First-principles data

r²SCAN run on MgNbCo2 in P4/mmm finished: wavelength (dip in reflectance) = 520 nm, reflectance (dip in reflectance) = 49 %
r²SCAN run on HfRhIrPt in Pmmm finished: wavelength (dip in reflectance) = 530 nm, reflectance (dip in reflectance) = 42 %
r²SCAN run on Ca3Ag2Zn4 in C2/m finished: wavelength (dip in reflectance) = 530 nm, reflectance (dip in reflectance) = 68 %
r²SCAN run on Y3PtAgAuIn3 in P-6 finished: wavelength (dip in reflectance) = 450 nm, reflectance (dip in reflectance) = 46 %
r2SCAN+rVV10 run on BaAg2GaTe4 in I-42m finished: wavelength (dip in reflectance) = 420 nm, reflectance (dip in reflectance) = 30 %
r²SCAN run on SrAu2 in Imma finished: wavelength (dip in reflectance) = 730 nm, reflectance (dip in reflectance) = 35 %
r²SCAN run on MgTi5Mn4 in P4/mmm finished: wavelength (dip in reflectance) = 460 nm, reflectance (dip in reflectance) = 52 %
r²SCAN run on V4MoAl in P4/mmm finished: wavelength (dip in reflectance) = 480 nm, reflectance (dip in reflectance) = 52 %
r²SCAN run on SrAu4ZnIn in I-4m2 finished: wavelength (dip in reflectance) = 740 nm, reflectance (dip in reflectance) = 65 %
r²SCAN run on Sr2Zn5In in Cmcm finished: wavelength (dip in reflectance) = 460 nm, reflectance (dip in reflectance) = 52 %
r²SCAN run on GaSb2O6 in P4_2/mnm finished: wavelength (dip in reflectance) = 700 nm, reflectance (dip in reflectance) = 2 %
r²SCAN run on Y2Pd3Ag2 in C2/m finished: wavelength (dip in reflectance) = 440 nm, reflectance (dip in reflectance) = 39 %